HSE06 run on a regular Zn atom (as a self-trapping site) near the interface of amorphous HfO2 on amorphous InGaZn4O7, 6.8 Å into the amorphous InGaZn4O7 from interface 1, at a site bonded to 4 O (remark: one site in one model; shallow levels aren't counted) finished: only stable charge state within the gap of amorphous InGaZn4O7 = 0.00 e
HISS run on interstitial Zn near the a-Al2O3/a-InGaZn4O7 interface, 4.0 Å into the amorphous Al2O3 from interface 1, bonded to 5 O at charge +2 (remark: one site in one model; shallow levels aren't counted) finished: only stable charge state within the gap of amorphous InGaZn4O7 = 2 e